Calculated properties

RPBE//rev-vdW-DF2 predicts that the reaction Ru(acac)* → Ru(CH3C(O)CC(CH3)O)* + H* on Ru/Si-terminated CsCl-type RuSi(110) (acac: acetylacetonate) (remark: this method puts whole depositions too far uphill) has a reaction energy at infinite separation of the adsorbed species of 0.83 eV.
RPBE//rev-vdW-DF2 gives CCCC_ad → 2 C2_ad on Ru(10-15) (remark: not checked against measurements) a reaction energy at infinite separation of the adsorbed species of -1.15 eV.
rev-vdW-DF2//r²SCAN+rVV10 gives the etch step (*N)Si(OH)3 + H2O(g) → *NH + Si(OH)4(g) (H2O breaking the last Si-N back bond; once the site has reacted with 2 H2O) on amorphous Si3N4 slab bearing 4.3 NH2 and 4.3 NH per square nanometer of surface (scission of the 1.75 Å bond at the Si with starting bonds Si-O 1.62, 1.64, 1.64 Å and Si-N 1.75 Å, in-plane cell area 1.16 nm²) (remark: not checked against measurements; its edge-sharing tetrahedra may be unusually reactive; one patch of a glass that a learned potential made; one site of one small amorphous model; the surface is metastable, as it has a lower form) a reaction energy from separated reactants to separated products of 0.07 eV, a reaction energy from separated reactants to adsorbed products of -1.04 eV and a desorption energy of the gas-phase product of 1.11 eV.
HSE06-D3(BJ)//r²SCAN+rVV10 gives the reaction O-[C3H9Si]* + HfCp2Me2 → O-Hf(C5H5)2Me* + [C3H9Si]Me (HfCp2Me2 = bis(cyclopentadienyl)dimethylhafnium) at a full inhibitor layer of (dimethylamino)trimethylsilane (bound by SiMe3(NMe2) + H* → SiC3H9* + C2H7N; 2.8 per nm²), less one molecule per cell, on amorphous SiO2 surface with an OH density of 4.1 nm⁻² (surface cell area 1.45 nm²) (remark: not checked against measurements; one patch of a glass that a learned potential made; the slab has a lower form) a ΔE, separated reactants → adsorbed products of -0.18 eV.
rev-vdW-DF2 predicts that the reaction NiCp2* → Ni(Cp)* + (Cp)* on Si-terminated NiSi2(111) (remark: this method puts whole depositions too far uphill) has a reaction energy at infinite separation of the adsorbed species of -1.87 eV.
rev-vdW-DF2 predicts that the surface reaction SiN(C(CH3)(NCH3))(CH3)(ads) → Me-amd(ads) + Si(ads) on Ir(111) (Me-amd: N,N'-dimethylacetamidinate) (remark: not checked against measurements) has a reaction energy at infinite separation of the adsorbed species of -0.35 eV.
rev-vdW-DF2//r²SCAN+rVV10 predicts that the reaction C2H5O* + H2 → C2H6O + H* at a full inhibitor layer of iodoethane (bound by EtI + H* → C2H5* + HI; 4.5 per nm²) on amorphous Al2O3 with 7.2 OH per nm² (1.11 nm² cell) (remark: r2SCAN+rVV10 missed its lab check on layers' densities and losses; one patch of a glass that a learned potential made; the slab has a lower form) has a ΔE, separated reactants → adsorbed products of 1.49 eV, a reaction energy from the separated reactants to the separated products of 1.97 eV and a desorption energy of the gaseous by-product of 0.48 eV.
optB88-vdW//rev-vdW-DF2 gives the elementary step CH3CH2CH3* + * → CH3CH2CH2* + H* on tetragonal WSi2(112) with Si termination (remark: not checked against measurements) a reaction energy at infinite separation of the adsorbed species of -0.85 eV.
optB88-vdW//rev-vdW-DF2 predicts that the surface dissociation step H2(ad) → 2 H(ad) on molybdenum(110) with a pre-existing bromine coverage of 3.6 atoms per nm² (supercell area of 1.12 nm²) (remark: not checked against measurements) has a reaction energy at infinite separation of the adsorbed species of -0.94 eV.
optB88-vdW//rev-vdW-DF2 predicts that the loss of one H atom from adsorbed C2H5 to the Al/Rh-terminated RhAl(110) surface, leaving CH3CH* and H* (remark: not checked against measurements) has a reaction energy at infinite separation of the adsorbed species of 0.22 eV.
RPBE//rev-vdW-DF2 gives the loss of one H atom from adsorbed CHCHN to the Al/Ni-terminated NiAl(110) surface, leaving CCHN* and H* (remark: not checked against measurements) a reaction energy at infinite separation of the adsorbed species of 0.60 eV.
optB88-vdW//r²SCAN+rVV10 gives the reaction O-H* + MoOF4 → O-MoOF3* + HF on amorphous MoO3 with 4.1 OH per nm² (a model of molybdenum's native oxide) (1.46 nm² cell) (remark: not checked against measurements; one patch of a glass that a learned potential made; other bonds change too; the product isn't quite the equation's) a reaction energy from the separated reactants to the separated products of 0.11 eV.
r²SCAN+rVV10//rev-vdW-DF2 gives the reaction SiH4* + F* → SiH3* + HF* on Si-terminated hexagonal MoSi2(10-11) (remark: not checked against measurements) a reaction energy at infinite separation of the adsorbed species of 0.39 eV.
RPBE//rev-vdW-DF2 predicts that the loss of one H atom from adsorbed CH3NH to the Si/Ti-terminated Ti5Si3(0001) surface, leaving CH3N* and H* (remark: not checked against measurements; its magnetic state may differ from rev-vdW-DF2's; the program warned about an electronic state) has a reaction energy at infinite separation of the adsorbed species of -1.72 eV.
RPBE//rev-vdW-DF2 predicts that the reaction AlCpCl* → Al(Cp)* + Cl* on Al-terminated Al3Ta(110) (remark: this method puts whole depositions too far uphill) has a reaction energy at infinite separation of the adsorbed species of 0.33 eV.
rev-vdW-DF2 predicts that the reaction Al(acac)* → Al* + acac* on Al/Ir-terminated IrAl(110) (acac: acetylacetonate) (remark: this method puts whole depositions too far uphill) has a reaction energy at infinite separation of the adsorbed species of 1.41 eV.
r²SCAN+rVV10 gives the reaction Si-CH3 + HCl → Si-Cl + CH4 of one molecule with one Si-CH3 bond in hydrogenated amorphous silicon-carbon alloy (a-SiC:H) with 42 at.% H (model composition Si40C44H60) (at one 1.88 Å bond picked for a low transition state and as typical, with the attacked Si bonded to 4 C, and the leaving C to 3 H and 1 Si at angles of 106°, 108° and 120° to the bond) (remark: this method missed its lab check on reaction energies; the glass is a bond-switching model) a ΔE_rxn (vs. free molecule + empty glass, by-product removed to the gas phase, negative = favourable) of -1.29 eV.
rev-vdW-DF2 gives bond scission in adsorbed HCN yielding CN* + H* on the Ni/Si termination of NiSi(010) (Miller indices for b < a < c) (remark: not checked against measurements) a reaction energy at infinite separation of the adsorbed species of 0.17 eV.
rev-vdW-DF2 predicts that the splitting of SiI2OCH(CH3)2* into CH3CH(CH3)O* and SiI2* on the C54-TiSi2(111) surface with silicon as the outermost layer (remark: not checked against measurements) has a reaction energy at infinite separation of the adsorbed species of 0.26 eV.
r²SCAN+rVV10//rev-vdW-DF2 gives the reaction Rh(acac)3* + O* → Rh(acac)2* + CH3C(O)2CHC(CH3)O* on Rh(111) (acac: acetylacetonate) (remark: this method puts whole depositions too far uphill; the slab's lower magnetic state isn't used) a reaction energy at infinite separation of the adsorbed species of -0.56 eV.
HSE06-D3(BJ)//r²SCAN+rVV10 predicts that the reaction O-[C3H9Si]* + MoCl5 → O-MoCl4* + [C3H9Si]Cl at a full inhibitor layer of (dimethylamino)trimethylsilane (bound by SiMe3(NMe2) + H* → SiC3H9* + C2H7N; 3.4 per nm²), less one molecule per cell, on amorphous TiO2 surface with an OH density of 4.1 nm⁻² (surface cell area 1.46 nm²) (remark: not checked against measurements; one patch of a glass that a learned potential made) has a ΔE, separated reactants → adsorbed products of -1.42 eV.
rev-vdW-DF2 gives the reaction CH2NH2* → CH2NH* + H* on Co(0001) (remark: not checked against measurements) a reaction energy at infinite separation of the adsorbed species of -0.25 eV.
r²SCAN+rVV10 predicts that the reaction CH3* + H* → CH4(g) (recombinative desorption) at two neighbouring top atoms (Ga-CH3 and Ga-H) on H-terminated In0.25Ga0.75N(0001) apart from the reaction site (75% H coverage of the top-layer atoms, lateral cell area 1.11 nm²) (remark: not checked against measurements; one random arrangement of the alloy) has a reaction energy to the separated products of 2.07 eV, a ΔE_r to the adsorbed product state, prior to desorption of 1.81 eV and a desorption energy of the gaseous product of 0.26 eV.
r²SCAN+rVV10 predicts that the reaction Si-N + NH3 → Si-NH2 + H-N of one molecule with one Si-N bond in a-SiBCN containing 8 at.% H (Si28B24N54C8H10 cell) (attack at Si 4-fold coordinated by N, leaving N 3-fold coordinated by Si at 108° and 129° to the reacting bond, one 1.84 Å bond chosen for low TS and product energies) (remark: this method missed its lab check on reaction energies; the glass is a bond-switching model; this glass's gap and easiest reactions may be those of defects) has a ΔE_r with respect to the isolated gas molecule and the empty glass host (exothermic if < 0) of -1.71 eV.